Q: What does HSE06 on r²SCAN geometries give for an O atom (bonded to 2 In and 2 Zn; 3.02 Å from the defect) at interstitial H (charge -1; as H on metal; nearest metals Zn at 1.6 Å, Ga at 1.8 Å, Ga at 2.7 Å, In at 3.1 Å and Ga at 3.3 Å) in amorphous InGaZnO4 (remark: such values missed their lab check; a learned potential made the glass; usually not the lowest form at this charge; the sign means little, as η is near 1)?
A: The ¹⁷O NMR quadrupolar coupling parameter C_Q is -1.30 MHz.